r2SCAN meta-GGA gives BaSr3Mg2P4 [Cm, no. 8] a mean distance from Ba to its 7 nearest neighbours of 3.259 Å and a mean distance from Sr to its 7 nearest neighbours of 3.253 Å.